First-principles data

Within GGA-PBE, Ga4Te5S [P1] is found to have a density of 4.976 g/cm³, a mean distance to the nearest neighbour of 2.535 Å, a lattice constant a of 7.263 Å, a lattice constant b of 7.343 Å, a lattice constant c of 7.866 Å and a mean distance from S to its 2 nearest neighbours of 2.393 Å.
Within PET-OMat-S (machine-learned potential), half-Heusler HfNiSi is found to have a shear modulus (Hill average) of 94.28 GPa, a Young's modulus (Hill average) of 236.3 GPa, an elastic constant C11 of 293.8 GPa, an elastic constant C12 of 92.59 GPa, an elastic constant C44 of 90.29 GPa and a Poisson's ratio (Hill average) of 0.253.
GaAl₃As₂P₂ [Pm, no. 6] was studied in GGA-PBEsol, where its elastic Debye temperature equals 421.3 K.
A two-dimensional structure of ZnSiS₃ was studied in DFT-LDA, where its density of states within about 0.4 eV of the Fermi level equals 0.226 states/eV per atom.